formula; symmetry; case; functional; result
Zn2Mg3O5; No. 12; (100) slab, 17.5-Å-thick slab; DFT (PBE); "average nearest-neighbor distance 2.058 angstrom; vertical distance between the film's topmost and bottommost nuclei 16.34 angstrom; shortest interatomic distance 1.911 angstrom"
MgCdTe2; P3m1; (11-20) surface, 6.9 Å film; DFT (r2SCAN); "average nearest-neighbor distance 2.759 angstrom; vertical distance between the film's topmost and bottommost nuclei 5.011 angstrom; shortest interatomic distance 2.721 angstrom"
PdCo; No. 59; (100) slab, 9.2-Å-thick slab; DFT (PBEsol); "average nearest-neighbor distance 2.433 angstrom; vertical distance between the film's topmost and bottommost nuclei 7.956 angstrom; shortest interatomic distance 2.351 angstrom"
Mo2W3; No. 12; (001) slab, 10.0-Å-thick slab; DFT (PBEsol); "average nearest-neighbor distance 2.638 angstrom; vertical distance between the film's topmost and bottommost nuclei 8.564 angstrom; shortest interatomic distance 2.581 angstrom"
NbTaMgO6; No. 113; (100) slab, 7.1-Å-thick slab; DFT (PBEsol); "average nearest-neighbor distance 1.906 angstrom; vertical distance between the film's topmost and bottommost nuclei 6.799 angstrom; shortest interatomic distance 1.794 angstrom"
NiLuP; No. 216; (110) slab, 6.1-Å-thick slab; DFT (PBEsol); "average nearest-neighbor distance 2.413 angstrom; vertical distance between the film's topmost and bottommost nuclei 4.382 angstrom; shortest interatomic distance 2.378 angstrom"
δ-gallium(II) selenide; -; 2D sheet, N = 3 layers; PBE+D3(BJ); "average nearest-neighbor distance 2.468 angstrom; z_max − z_min of the atomic positions 20.77 angstrom; mean interlayer d-spacing 7.969 angstrom"
Zr3Si2; -; (100) thin film, ~11 Å thick, outermost Si replaced by As; DFT (PBE); "average nearest-neighbor distance 2.677 angstrom; z_max − z_min of the atomic positions 9.224 angstrom; distance from a substituted site to the nearest host atom in the film 2.610 angstrom"
NiPtSi2; No. 31; (100) slab, 3.5-Å-thick slab; DFT (PBE); "average nearest-neighbor distance 2.247 angstrom; vertical distance between the film's topmost and bottommost nuclei 1.739 angstrom; shortest interatomic distance 2.201 angstrom"
Ti2N2O; No. 36; (010) slab, 12.0-Å-thick slab; DFT (PBEsol); "average nearest-neighbor distance 1.818 angstrom; vertical distance between the film's topmost and bottommost nuclei 11.70 angstrom; shortest interatomic distance 1.750 angstrom"
hafnium ditelluride; No. 227; (001) slab, 8.4-Å-thick slab; DFT (r2SCAN); "average nearest-neighbor distance 2.818 angstrom; vertical distance between the film's topmost and bottommost nuclei 6.266 angstrom; shortest interatomic distance 2.775 angstrom"
CuO; P42/mmc; (101) surface, 5.0 Å film; DFT (LDA); "average nearest-neighbor distance 1.817 angstrom; vertical distance between the film's topmost and bottommost nuclei 3.419 angstrom; shortest interatomic distance 1.794 angstrom"
PtCuAl4; I422; (100) surface, 9.2 Å film; DFT (PBE); "average nearest-neighbor distance 2.517 angstrom; vertical distance between the film's topmost and bottommost nuclei 7.636 angstrom; shortest interatomic distance 2.479 angstrom"
Hg2SeTe; No. 156; (11-20) slab, 4.6-Å-thick slab; DFT (PBE); "average nearest-neighbor distance 2.653 angstrom; vertical distance between the film's topmost and bottommost nuclei 2.983 angstrom; shortest interatomic distance 2.602 angstrom"
copper; -; (001) thin film, ~11 Å thick, outermost Cu replaced by Ni; DFT (PBEsol); "average nearest-neighbor distance 2.475 angstrom; z_max − z_min of the atomic positions 8.700 angstrom; distance from a substituted site to the nearest host atom in the film 2.453 angstrom"
PdTiSi2; No. 11; (010) slab, 5.3-Å-thick slab; DFT (PBEsol); "average nearest-neighbor distance 2.426 angstrom; vertical distance between the film's topmost and bottommost nuclei 3.966 angstrom; shortest interatomic distance 2.366 angstrom"
ReTaS2Te2; No. 44; (110) slab, 15.3-Å-thick slab; DFT (PBEsol); "average nearest-neighbor distance 2.479 angstrom; vertical distance between the film's topmost and bottommost nuclei 14.60 angstrom; shortest interatomic distance 2.312 angstrom"
Mo4Ti3; No. 12; (110) slab, 12.7-Å-thick slab; DFT (PBE); "average nearest-neighbor distance 2.588 angstrom; vertical distance between the film's topmost and bottommost nuclei 11.78 angstrom; shortest interatomic distance 2.499 angstrom"
BP; P63/mmc; sheet, 1 layer; rev-vdW-DF2; "average nearest-neighbor distance 1.854 angstrom; z_max − z_min of the atomic positions 0.000 angstrom; unit cell dimension a 3.211 angstrom"
rammelsbergite (nickel diarsenide); -; (100) slab, 4.7-Å-thick slab; DFT (PBEsol); "average nearest-neighbor distance 2.243 angstrom; vertical distance between the film's topmost and bottommost nuclei 4.112 angstrom; shortest interatomic distance 2.229 angstrom"
Fe3PtPd2; P4/mmm; (110) surface, 5.8 Å film; DFT (PBE); "average nearest-neighbor distance 2.628 angstrom; vertical distance between the film's topmost and bottommost nuclei 3.873 angstrom; shortest interatomic distance 2.584 angstrom"
titanium orthosilicate; No. 65; (100) slab, 12.6-Å-thick slab; DFT (PBE); "average nearest-neighbor distance 1.787 angstrom; vertical distance between the film's topmost and bottommost nuclei 12.19 angstrom; shortest interatomic distance 1.682 angstrom"
Sn2CuAu; No. 164; (10-10) slab, 14.7-Å-thick slab; DFT (PBEsol); "average nearest-neighbor distance 2.638 angstrom; vertical distance between the film's topmost and bottommost nuclei 13.03 angstrom; shortest interatomic distance 2.592 angstrom"
Cd5S4Se; R3m; (11-20) surface, 4.2 Å film; DFT (r2SCAN); "average nearest-neighbor distance 2.473 angstrom; vertical distance between the film's topmost and bottommost nuclei 2.788 angstrom; shortest interatomic distance 2.459 angstrom"
WGeSn; No. 12; (100) slab, 4.3-Å-thick slab; DFT (PBEsol); "average nearest-neighbor distance 2.733 angstrom; vertical distance between the film's topmost and bottommost nuclei 2.976 angstrom; shortest interatomic distance 2.584 angstrom"
magnesium metatitanate; -; (0001) thin film, ~9 Å thick, outermost Ti replaced by Ge; DFT (PBE); "average nearest-neighbor distance 1.843 angstrom; z_max − z_min of the atomic positions 7.153 angstrom; distance from a substituted site to the nearest host atom in the film 1.707 angstrom"
Rb6PAs; No. 187; (11-20) slab, 6.1-Å-thick slab; DFT (PBE); "average nearest-neighbor distance 3.464 angstrom; vertical distance between the film's topmost and bottommost nuclei 4.150 angstrom; shortest interatomic distance 3.345 angstrom"
GaIn4P2As3; No. 44; (100) slab, 8.5-Å-thick slab; DFT (PBE); "average nearest-neighbor distance 2.558 angstrom; vertical distance between the film's topmost and bottommost nuclei 7.033 angstrom; shortest interatomic distance 2.468 angstrom"
MnFe2Ni; P4/mmm; (110) surface, 3.4 Å film; DFT (LDA); "average nearest-neighbor distance 2.388 angstrom; vertical distance between the film's topmost and bottommost nuclei 1.940 angstrom; shortest interatomic distance 2.363 angstrom"
3R-molybdenum diselenide; -; 2D sheet, N = 2 layers; PBE+D3(BJ); "average nearest-neighbor distance 2.527 angstrom; z_max − z_min of the atomic positions 9.703 angstrom; mean interlayer d-spacing 6.355 angstrom"
Ag3In; C2/m; (100) surface, 10.1 Å film; DFT (PBE); "average nearest-neighbor distance 2.919 angstrom; vertical distance between the film's topmost and bottommost nuclei 8.174 angstrom; shortest interatomic distance 2.883 angstrom"
ZnCdTe2; No. 160; (11-20) slab, 6.6-Å-thick slab; DFT (PBEsol); "average nearest-neighbor distance 2.642 angstrom; vertical distance between the film's topmost and bottommost nuclei 4.982 angstrom; shortest interatomic distance 2.577 angstrom"